DFT results

| formula | symmetry | system | method | remark | result |
|---|---|---|---|---|---|
| hexagonal BeScSi | #194 | - | r2SCAN+rVV10 | - | calculated E_g 0.00 eV |
| rhombohedral SnKS2 | #166 | - | r2SCAN meta-GGA | - | bulk modulus B 40 GPa |
| triclinic Zr3HfO8 | #1 | - | r2SCAN meta-GGA | - | electronic dielectric permittivity ε_el (r2SCAN meta-GGA) 4.96 |
| rhombohedral Cr4Ti3C7 | #166 | - | DFT (PBEsol) | - | E_f -0.42 eV atom⁻¹ |
| orthorhombic WPtO4 | #62 | - | r2SCAN+U | - | magnetic moment 0.00 μB per atom |
| tetragonal BeLi2GeS4 | #82 | temperature: 300 | Boltzmann equation in PET-MAD, on a structure that the potential relaxed and DFT didn't | - | proportion of lattice thermal conductivity due to interband phonon tunnelling at room temperature (Boltzmann transport, machine-learned interatomic potential) 0.77 %; fractional four-phonon scattering rate Γ_4/Γ_tot of heat-carrying phonons at room temperature from the Boltzmann transport equation (BTE) using an ML interatomic potential 9.2 %; phonon mean free path at 50% cumulative lattice thermal conductivity at room temperature (BTE, machine-learning potential) 90.7 nm; lattice contribution to the a-axis thermal conductivity at room temperature (MLFF + BTE) 12.06 W/(m·K); κ_ph,b (300 K, MLIP + BTE) 12.06 W/(m·K); MLIP-based BTE lattice thermal conductivity along c at room temperature 15.86 W/(m·K) |
| monoclinic Ga2Cu2Te3Se | #5 | - | r2SCAN+rVV10 | - | E_f -0.37 eV atom⁻¹ |
| trigonal Ru2TcRe3B9 | #156 | - | r2SCAN meta-GGA | - | shear modulus μ 239 GPa; modulus of elasticity 580 GPa |
| SnTa2MoSe3S3 | P-1 | - | r2SCAN meta-GGA | - | E_f -0.92 eV atom⁻¹ |
| rhombohedral TiMnBi2O6 | #146 | - | r2SCAN+U | with spin-orbit coupling | energy relative to competing phases 32 meV per atom |
| trigonal Mo2ZrScC4 | #164 | spin-orbit: if heavy | anisotropic Eliashberg theory in r2SCAN | - | superconducting transition temperature from anisotropic Eliashberg theory in r2SCAN, including any correction for spin-orbit coupling 16.6 K |
| TaV2Si6 | C222 | - | revTPSS | - | E_f -0.62 eV atom⁻¹ |
| cubic Pd6HfY | #225 | - | r2SCAN meta-GGA | - | atomic volume 16.4 Å3/atom |
| OsGaAl | Fdd2 | - | r2SCAN meta-GGA | - | atomic volume 13.9 Å3/atom |
| monoclinic NaAsS2 | #9 | - | r2SCAN, static, by perturbation theory | - | static Kurtz–Perry effective NLO coefficient d_KP 27.50 pm/V; maximum static SHG coefficient for parallel polarizations 63.60 pm/V |
| trigonal AlFeCsH6 | #164 | - | HSE06 hybrid DFT | - | calculated lowest direct bandgap 3.86 eV; calculated E_g (with SOC) 3.84 eV |
| orthorhombic WLaB4 | #55 | - | HSE06 hybrid DFT | - | calculated E_g 0.14 eV |
| rhombohedral ZrScGeTe | #160 | - | r2SCAN meta-GGA | - | atomic volume 23.1 Å3/atom |
| trigonal Gd2CF2 | #164 | - | Boltzmann equation in r2SCAN | without scattering by spins | ratio of the largest to the smallest principal lattice thermal conductivity at room temperature calculated with r2SCAN 1.5; lattice thermal conductivity along the least conductive direction at room temperature (r2SCAN) 4.34 W/(m·K); mean κ_lat at room temperature obtained by solving the phonon Boltzmann equation with r2SCAN force constants 5.92 W/(m·K) |
| hexagonal OsRuB4 | #187 | - | r2SCAN meta-GGA | - | density ρ 10.31 g/cc; energy relative to competing phases 16 meV per atom; total density of states (TDOS) at E_F 0.30 per eV per atom |
| monoclinic Ba2Ge4Te3Se7 | #9 | - | r2SCAN+rVV10 | - | density ρ 5.00 g/cc; energy relative to competing phases 48 meV per atom; E_coh per atom 3.70 eV atom⁻¹ |
| monoclinic WTiPbO6 | #14 | - | HSE06 hybrid DFT | - | calculated E_g 3.53 eV |
| Al4Si3O12 | Pnma | - | HSE06 hybrid DFT | - | magnetic moment 0.00 μB per atom |
| hexagonal NbLiB4 | #191 | - | r2SCAN meta-GGA | - | magnetic moment 0.00 μB per atom |